## CdIn4Sb4Se in R3m, (11-23) surface
r²SCAN+rVV10 results
specific surface energy: 0.62 J/m²

## 2H-gallium(III) arsenide, (10-10)-oriented surface
r²SCAN+rVV10 results
specific surface energy: 0.74 J/m²
experiment: GaAs (F-43m): surface energy 0.76 J/m² ((110) face, fracture surface energy)